Task: estimate the scalar-relativistic r²SCAN result for a single gas-phase pair of neutral Ir and Hg atoms (lowest-energy state found, classical scattering from the repulsive branch, as a function of c.m. collision energy) (remark: not checked against measurements).
Answer: momentum-transfer cross section (at 100 eV) 5.86 Å², momentum-transfer cross section (at 300 eV) 3.89 Å², momentum-transfer cross section (at 1000 eV) 2.31 Å² and momentum-transfer cross section (at 3000 eV) 1.35 Å²

Q: What does r²SCAN give for the P42/nmc tetragonal modification of Hf0.75Zr0.25O2 (stress-free, Hf24Zr8O64 SQS supercell, one configuration) (remark: the same calculation in r2SCAN+rVV10 missed its lab check)?
A: The energy relative to the polar Pca21 phase is 69.4 meV per formula unit.